DFT results

tetragonal KLaHf2O6 (P4/mmm); PBE0@PBE; theoretical E_g (direct) 6.136 eV
ScInN2 (P4/mmm), -1% uniaxial strain along [110]; DFT (r2SCAN); theoretical E_g (direct) 1.345 eV